r2SCAN gives C54 RuAl2 (+0.5% biaxial strain in the (100) plane) a longest Al–neighbour distance in the first coordination sphere of 2.738 Å and a strain perpendicular to the (100) plane of -0.247 %.
r2SCAN gives Al5As3Sb2 (Imm2, no. 44) (+2% biaxial strain in the (001) plane) a longest Al–neighbour distance in the first coordination sphere of 2.689 Å and a strain perpendicular to the (001) plane of -1.953 %.
HSE06 gives Al3GaSb2Bi2 (Fmm2, no. 42) (-3% uniaxial strain along [010]) a longest Al–neighbour distance in the first coordination sphere of 2.730 Å and an average strain perpendicular to the loading direction of 0.708 %.
r2SCAN predicts that GaAl3P2As2 (Pmm2, no. 25) (at 6 GPa) has a longest Al–neighbour distance in the first coordination sphere of 2.391 Å and a volumetric strain of -6.141 %.
HSE06 gives In4AlP4As (Imm2, no. 44) (+1.5% biaxial strain in the (010) plane) a longest Al–neighbour distance in the first coordination sphere of 2.481 Å and a strain perpendicular to the (010) plane of -0.931 %.
r2SCAN gives TiNbGaAl (Pmmm, no. 47) (-1% biaxial strain in the (100) plane) a longest Al–neighbour distance in the first coordination sphere of 2.832 Å and a strain perpendicular to the (100) plane of 1.337 %.
PBEsol predicts that GaAl2P3 (Imm2, no. 44) (+1% biaxial strain in the (001) plane) has a longest Al–neighbour distance in the first coordination sphere of 2.375 Å and a strain perpendicular to the (001) plane of -1.000 %.
HSE06 gives In2GaAlP4 (Pm) (-2% uniaxial strain along [010]) a longest Al–neighbour distance in the first coordination sphere of 2.432 Å and an average strain perpendicular to the loading direction of 0.501 %.
HSE06 gives NaAlSe2 (C2/c, no. 15) (-1.6% biaxial strain in the (001) plane) a longest Al–neighbour distance in the first coordination sphere of 2.403 Å.
HSE06 predicts that Ga6AlAsSb6 (Imm2, no. 44) (+0.5% uniaxial strain along [100]) has a longest Al–neighbour distance in the first coordination sphere of 2.670 Å and an average strain perpendicular to the loading direction of -0.111 %.
PBEsol predicts that Al2BAs3 (Imm2, no. 44) (+0.5% biaxial strain in the (100) plane) has a longest Al–neighbour distance in the first coordination sphere of 2.471 Å and a strain perpendicular to the (100) plane of -0.256 %.
r2SCAN gives Fe6Al3VSi2 (Cmmm, no. 65) (-0.8% uniaxial strain along [001]) a longest Al–neighbour distance in the first coordination sphere of 2.800 Å and an average strain perpendicular to the loading direction of 0.195 %.
HSE06 predicts that Ag2Zn2AlGaTe6 (P1, no. 1) has a longest Al–neighbour distance in the first coordination sphere of 2.688 Å.
r2SCAN gives Ga2AlInAs3Sb (Cm, no. 8) (-1% biaxial strain in the (100) plane) a longest Al–neighbour distance in the first coordination sphere of 2.628 Å and a strain perpendicular to the (100) plane of 0.497 %.
PBEsol gives Cr2FeAl (Pmmm, no. 47) (remark: doubtful) a longest Al–neighbour distance in the first coordination sphere of 2.894 Å.
r2SCAN gives ScIn2AlN4 (Amm2, no. 38) (at 10 GPa) a longest Al–neighbour distance in the first coordination sphere of 1.942 Å and a volumetric strain of -5.618 %.
r2SCAN gives Al6PAs5 (C222, no. 21) (+1.5% biaxial strain in the (001) plane) a longest Al–neighbour distance in the first coordination sphere of 2.470 Å and a strain perpendicular to the (001) plane of -1.458 %.
r2SCAN gives GaAlPSb (Pmm2, no. 25) (+1% biaxial strain in the (010) plane) a longest Al–neighbour distance in the first coordination sphere of 2.637 Å and a strain perpendicular to the (010) plane of -0.527 %.
r2SCAN gives Ru2PtAl3 (Cmmm, no. 65) a longest Al–neighbour distance in the first coordination sphere of 3.064 Å.
HSE06 predicts that ZnGaAlS2O2 (C2, no. 5) (-2% biaxial strain in the (001) plane) has a longest Al–neighbour distance in the first coordination sphere of 1.767 Å and a strain perpendicular to the (001) plane of 1.353 %.